Sn3WO6 (R3) was studied in a fit to the RPA's screening (on r2SCAN's bands), where its screening wavenumber equals 1.27 Å⁻¹.
Within a fit to the RPA's screening (on r2SCAN's bands), orthorhombic RbCsSe₅ (P2₁2₁2₁) is found to have a screening wavenumber of 1.15 Å⁻¹.
Within a fit to the RPA's screening (on r2SCAN's bands), DyGaO3 (Pnma) is found to have a screening wavenumber of 1.47 Å⁻¹.
Within a fit to the RPA's screening (on r2SCAN's bands), Al2Sn4O11 (P-1) is found to have a screening wavenumber of 1.39 Å⁻¹.
chalcopyrite silver aluminum ditelluride was studied in a fit to the RPA's screening (on r2SCAN's bands), where its screening wavenumber equals 1.16 Å⁻¹.
orthorhombic calcium metastannate was studied in a fit to the RPA's screening (on r2SCAN's bands), where its screening wavenumber equals 1.44 Å⁻¹.
hexagonal GaBa₃N₃ (P6₃/m) was studied in a fit to the RPA's screening (on r2SCAN's bands), where its screening wavenumber equals 1.23 Å⁻¹.
14H-carborundum (P3m1) was studied in a fit to the RPA's screening (on r2SCAN's bands), where its screening wavenumber equals 1.42 Å⁻¹.
K2GeSi6O15 (Cc) was studied in a fit to the RPA's screening (on r2SCAN's bands), where its screening wavenumber equals 1.38 Å⁻¹.
Mg2CdTe3 (Cc) was studied in a fit to the RPA's screening (on r2SCAN's bands), where its screening wavenumber equals 1.10 Å⁻¹.
tetragonal In₂AgPSe₂ (I4̄m2) was studied in a fit to the RPA's screening (on r2SCAN's bands), where its screening wavenumber equals 1.17 Å⁻¹.
double perovskite TaLa₂NaO₆ was studied in a fit to the RPA's screening (on r2SCAN's bands), where its screening wavenumber equals 1.41 Å⁻¹.
Within a fit to the RPA's screening (on r2SCAN's bands), Zn2VIO7 (Pc) is found to have a screening wavenumber of 1.36 Å⁻¹.
Within a fit to the RPA's screening (on r2SCAN's bands), normal spinel magnesium thioindate is found to have a screening wavenumber of 1.25 Å⁻¹.
cubic In₇GeIrO₈ (F4̄3m) was studied in a fit to the RPA's screening (on r2SCAN's bands), where its screening wavenumber equals 1.31 Å⁻¹.
Within a fit to the RPA's screening (on r2SCAN's bands), monoclinic CuSi₂P₃ (Cc) is found to have a screening wavenumber of 1.28 Å⁻¹.
tetragonal CdAg₂SiS₄ (I4̄2m) was studied in a fit to the RPA's screening (on r2SCAN's bands), where its screening wavenumber equals 1.27 Å⁻¹.
Within a fit to the RPA's screening (on r2SCAN's bands), rhombohedral Al₂MgTe₂S₂ (R3̄m) is found to have a screening wavenumber of 1.17 Å⁻¹.
monoclinic Ag₂SiS₃ (Cc) was studied in a fit to the RPA's screening (on r2SCAN's bands), where its screening wavenumber equals 1.31 Å⁻¹.
Within a fit to the RPA's screening (on r2SCAN's bands), orthorhombic ZrCuNaSe₃ (Pnma) is found to have a screening wavenumber of 1.21 Å⁻¹.
palmierite-type Nb₂Ba₃O₈ was studied in a fit to the RPA's screening (on r2SCAN's bands), where its screening wavenumber equals 1.36 Å⁻¹.
monoclinic Al₉Si₂O₁₉B (Cm) was studied in a fit to the RPA's screening (on r2SCAN's bands), where its screening wavenumber equals 1.42 Å⁻¹.
rhombohedral ScAuS₂ (R3̄m) was studied in a fit to the RPA's screening (on r2SCAN's bands), where its screening wavenumber equals 1.28 Å⁻¹.
Li2GeO3 (Cmc21) was studied in a fit to the RPA's screening (on r2SCAN's bands), where its screening wavenumber equals 1.38 Å⁻¹.
cubic HgMg₃Se₄ (P4̄3m) was studied in a fit to the RPA's screening (on r2SCAN's bands), where its screening wavenumber equals 1.14 Å⁻¹.
Within a fit to the RPA's screening (on r2SCAN's bands), Na2Ga2GeS6 (Fdd2) is found to have a screening wavenumber of 1.18 Å⁻¹.
Within a fit to the RPA's screening (on r2SCAN's bands), trigonal InGeO₃ (P3̄1m) is found to have a screening wavenumber of 1.32 Å⁻¹.
Within a fit to the RPA's screening (on r2SCAN's bands), monoclinic Ga₅As₃S₃ (Cm) is found to have a screening wavenumber of 1.22 Å⁻¹.
Within a fit to the RPA's screening (on r2SCAN's bands), Rb3AlO3 (C2/m) is found to have a screening wavenumber of 1.32 Å⁻¹.
orthorhombic ZrY₂O₅ (Pnma) was studied in a fit to the RPA's screening (on r2SCAN's bands), where its screening wavenumber equals 1.48 Å⁻¹.
Within a fit to the RPA's screening (on r2SCAN's bands), BaGeTeO6 (P312) is found to have a screening wavenumber of 1.39 Å⁻¹.
CaPtTeO6 (P312) was studied in a fit to the RPA's screening (on r2SCAN's bands), where its screening wavenumber equals 1.40 Å⁻¹.